Simulation summary

formula  symmetry  case  method  remark  result
gaseous Si(CH2Ph)F3⁻  -  doublet, anion of: (benzyl)trifluorosilane  ωB97X-D3(BJ)  the ion is at best metastable  distance from central Si to ligand C 2.015 Å; distance from the Si centre to the nearest ligand F atom 1.652 Å; longest centre–ligand distance r_max(Si–F) 1.682 Å; C-Si-F bond angle (min.) 92 deg; largest C–Si–F bond angle 168 deg; minimum bond angle θ(F–Si–F) 94 deg
RuO4 adsorbed on the Ru(10-15) surface precovered with 8.9 × 10^14 O atoms/cm²  -  1.35 nm² cell  optB88-vdW//rev-vdW-DF2  the same calculation in rev-vdW-DF2 missed its lab check on clean surfaces; the layer rearranges into a higher form than its reference, and a lower one may exist; it may split as it lands; the search may have missed a lower arrangement of the layer  E_ads − E_ads(clean surface), positive if weaker 2.77 eV
clean (111) surface of copper  -  inhibitor layer of methanesulfonic acid (bound by MeSO3H → CH3SO3* + ½ H2), 1.48 nm² cell  rev-vdW-DF2//r²SCAN+rVV10  r2SCAN+rVV10 missed its lab check on layers' densities and losses  incremental reaction energy per molecule from 4 to 4.7 molecules per nm² -0.70 eV; incremental reaction energy per molecule from 4.7 to 5.4 molecules per nm² -0.20 eV; incremental reaction energy per molecule from 5.4 to 6.1 molecules per nm² 1.06 eV
amorphous SiO2 film surface with an areal OH density of 4.1/nm²  -  HfCl4 adsorbed on a full inhibitor layer of butyltrihydroxysilane (bound by Si(nBu)(OH)3 + H* → SiC4H11O2* + H2O; 2.8 per nm²), 1.45 nm² cell  optB88-vdW//r²SCAN+rVV10  not checked against measurements; one patch of a glass that a learned potential made; the slab has a lower form  non-dissociative adsorption energy (negative if bound) -1.62 eV
pristine tungsten (110) substrate  -  F atom (in F3Si; bonded to Si) of reacted SiF4 (split into F3Si (on W) and F (on W)), coverage 0.88 per nm²  r²SCAN on r²SCAN+rVV10 geometries  other products may be lower  Bader effective charge of fluorine in the ground state -0.84 e; net Bader charge of the core-ionized fluorine atom, core-hole charge included -0.05 e; screening electrons gained by the adsorbate with the core hole (Bader count, which overstates charge transfer) 0.62
amorphous InGaZnO4 (a-InGaZnO4)  -  Zn atom (bonded to 4 O; 2.50 Å from the defect) at interstitial H (charge +1; as a hydroxyl; nearest metals Zn at 2.5 Å, Ga at 2.5 Å, In at 2.6 Å, Zn at 2.6 Å and In at 2.9 Å)  DFT-r2SCAN  not checked against measurements; a learned potential made the glass; includes a lasting rearrangement of the glass; without the cell's charged background, about 0.2 eV higher per unit of positive charge; with the core hole its sign may differ  ΔEB(Zn 1s, initial state) with respect to the pristine-film Zn average 0.23 eV; Zn 1s BE shift (initial state only, same atom, defective minus pristine) 0.21 eV
wurtzite AlN with 16.7% Sc on the cation sublattice  -  (0001) film at 0% biaxial strain, one quasi-random Al40Sc8N48 cell, single domain  DFT (LDA)  not checked against measurements  piezoelectric coefficient e33 2.18 C/m²; piezoelectric coefficient e31 -0.75 C/m²; piezoelectric coefficient e15 -0.32 C/m²; effective piezoelectric stress coefficient e31,f of a clamped film -1.82 C/m²
one He atom on free-standing monolayer h-BN with a four-atom hole (one N and its three neighbours) whose 6 rim atoms each carry one H  -  -  r²SCAN+rVV10  -  ΔE_ZPE from the free gas to the transition state for permeation 0.044 eV
a-HfO2 with an areal fluorine density of 6.7×10¹⁴ cm⁻²  -  reaction Hf* + F* + CH4(g) → Hf(CH3)* + HF(g) at a top Hf atom (originally bonded to 5 F and 1 O), 1.19 nm² cell  ωB97M-V//r²SCAN+rVV10  not checked against measurements; one patch of a glass that a learned potential made; the surface is metastable, as it has a lower form  reaction energy of the ligand's uptake 2.27 eV
Si3N4  P63/m  β-Si3N4-type structure, in biaxial tension in (10-10), equal strains in the plane, free along its normal  RPBE  -  average in-plane true stress at 0.8% biaxial strain 3.58 GPa; average in-plane true stress at 2% biaxial strain 8.63 GPa; average in-plane true stress at 4% biaxial strain 16.2 GPa; average in-plane true stress at 6% biaxial strain 22.9 GPa; average in-plane true stress at 8% biaxial strain 28.5 GPa; average in-plane true stress at 10% biaxial strain 33.2 GPa
the gas-phase silylation SiCl(CH3)3 + Si2H6 → CH3SiCl(CH3)SiH3 + SiH3CH3  -  -  transition-state theory with Eckart tunneling on ωB97M-V//ωB97X-D3(BJ)  not checked against measurements  log10 of the per-collision reaction probability at 100 °C in the high-pressure limit -53.4; log10 of the per-collision reaction probability at 200 °C in the high-pressure limit -43.4; log10 of the per-collision reaction probability at 300 °C in the high-pressure limit -36.9; log10 of the per-collision reaction probability at 400 °C in the high-pressure limit -32.3
amorphous In-Ga-Zn-O (In:Ga:Zn = 2:1:1)  -  Ga atom (neighbours O at 1.88, 1.89, 1.99 and 2.23 Å; H at 1.64 Å; nearest metal Zn at 2.93 Å; 1.64 Å from the defect) at an O vacancy holding one H (charge -1; as H on metal; the missing O was bonded to 1 In, 1 Ga and 1 Zn; nearest metals In at 2.2 Å, In at 2.6 Å, Ga at 3.3 Å, Zn at 3.6 Å and Ga at 3.8 Å)  HSE06 on r²SCAN geometries  such values missed their lab check; a learned potential made the glass; it may ionize in a larger cell; metals trap two of the electrons, and in HSE06 such forms are almost never as stable as charge +1; includes a lasting rearrangement of the glass  nuclear quadrupole coupling constant C_Q of ⁷¹Ga -26.3 MHz; EFG tensor asymmetry 0.65
Zr-substituted anatase TiO2 (6 Zr on Ti sites per 8 formula units)  -  one quasi-random cell, stress-free, space group P-1, the ideal anatase cell's axes a ≤ b, single domain at 0 K and fixed strain  r²SCAN+rVV10 with PBEsol's Born charges and ε∞  this method missed its lab check  relative permittivity εr in the b direction from the D–E chord between ±1 MV/cm 26.4; ΔPb from 0 to 1 MV/cm (E ∥ b) 2.25 μC/cm²; b-axis energy storage density (ESD) at 1 MV/cm 1.12 J/cm³
the aqueous cleavage of the Si-Si bond of SiH(GeH3)(SiH3)-SiH3 (a cluster model of SiGe) by water  -  3 further explicit waters, in pure water, direct path with no adduct  B3LYP-D4/C-PCM  this method missed its lab check  G(top) − G(bottom) at 25 °C for the two points that set the ωB97M-V barrier 156.0 kJ/mol
Pbcn SnO2 (100) slab model (α-PbO2 prototype, 8 cation layers, no substrate)  -  indexed on a 4.7 × 5.7 × 5.2 Å cell, bare  r²SCAN on r²SCAN+rVV10 geometries  not checked against measurements  surface formation energy (mean of both faces) 1.92 J/m²; total energy referenced to the bulk rutile structure (space group P42/mnm) 499.2 meV per cation; bulk energy of the corresponding polymorph with respect to rutile (P42/mnm) 50.4 meV per cation; absolute electrostatic potential energy difference between the vacuum regions on either side of the slab 0.00 eV
SiBr(ads) on Mo(110)  -  -  rev-vdW-DF2  this method missed its lab check  E_form (ref. SiH4(g), HBr(g), H2(g)) -2.50 eV
4-atom Ir cluster on CH3-terminated Si(111), with one CH3 per top-layer Si atom  -  unreacted with the surface  rev-vdW-DF2  the same calculation in r2SCAN+rVV10 missed its lab check  energy of the heaped or upright form less the flat-lying form -0.71 eV
freestanding Hf0.5Zr0.5O2 membrane with (101) faces and 7 cation layers, derived from the polar oIII polymorph (Pca2_1)  -  polar axis c, Hf and Zr in alternate planes, bare  r²SCAN+rVV10  not checked against measurements  average bond length of 2-fold coordinated O at the positive polar surface 2.00 Å; mean QTAIM charge of O with 2 nearest-neighbour cations at the polarisation's positive face -1.25 e; average bond length of 3-fold coordinated O at the positive polar surface 2.14 Å; mean QTAIM charge of O with 3 nearest-neighbour cations at the polarisation's positive face -1.32 e
amorphous In-Ga-Zn oxide (In:Ga:Zn = 3:1:2)  -  Zn atom (neighbours O at 1.91, 2.01 and 2.05 Å; H at 1.67 Å; nearest metal Zn at 2.66 Å; 1.67 Å from the defect) at an O vacancy holding one H (charge -1; as H on metal; the missing O was bonded to 2 In and 2 Zn; nearest metals In at 1.3 Å, In at 1.7 Å, In at 2.8 Å, Zn at 3.8 Å and Ga at 3.8 Å)  HSE06 ΔSCF on r²SCAN geometries  not checked against measurements; a learned potential made the glass; metals trap two of the electrons, and in HSE06 such forms are almost never as stable as charge +1; without the cell's charged background, about 0.2 eV higher per unit of positive charge  ΔBE(Zn 2p) relative to the Zn mean in the defect-free film 0.12 eV
amorphous Al2O3 film surface with an areal OH density of 7.2/nm²  -  reaction SiMe3(NMe2) → SiMe3* + NMe2* (SiMe3(NMe2) = (dimethylamino)trimethylsilane), 1.11 nm² cell  r²SCAN+rVV10  not checked against measurements; one patch of a glass that a learned potential made; the slab has a lower form  reaction energy to the adsorbed products, relative to the separated reactants 0.02 eV
SiO2/Si(111)  -  Si dangling bond (backed by three Si, a centre of the Pb family) near the interface, 1.1 Å into the Si from interface 1  DFT-HSE06  one site in one model; this method failed its lab check  vertical transition level relative to the Si valence band maximum, q = +1 → 0 0.39 eV; ionic relaxation energy in charge state 0 after a vertical transition from charge state +1 0.24 eV; vertical transition level relative to the Si valence band maximum, q = 0 → +1 -0.14 eV; ionic relaxation energy in charge state +1 after a vertical transition from charge state 0 0.29 eV; configuration coordinate displacement ΔQ for the +1/0 transition 2.3 amu^½ Å
amorphous Si2N2O with 1.7 NH2, 3.4 OH and 3.4 NH per nm²  -  O atom (in C2H4O; bonded to C, and to Si of the surface) of reacted MeCHO (turned into C2H6NO (with NH2 from the slab, on Si)), coverage 0.85 per nm²  r²SCAN+rVV10  one small patch, and a learned potential made the glass; the surface is metastable, as it has a lower form; other products may be lower  bonded O–C distance 1.42 Å; O–Si(surf) bond length 1.62 Å; height h above the top non-H atom of the adsorbate-free slab -0.5 Å
rock salt AlN with Cr on 33.3% of the cation sites  -  stress-free, one quasi-random Al32Cr16N48 cell  r²SCAN+rVV10  this method missed its lab check; a structure has almost no gap, so the k-mesh may be too coarse; an electronic state is unsure; sensitive to the k-mesh or electronic state  relative energy (wurtzite phase = 0) -132.1 meV per formula unit
Ir  Fm-3m, cubic  substitutional Cr on the Ir site at the 1/2⟨110⟩ 60° dislocation, Burgers vector 1/2⟨110⟩, line along ⟨110⟩, glide plane (111), one defect per 8.1 Å of line  DFT-PBEsol  the same calculation in r2SCAN missed its lab check in other metals  dislocation binding energy Eb (Eb > 0 means attraction) 0.29 eV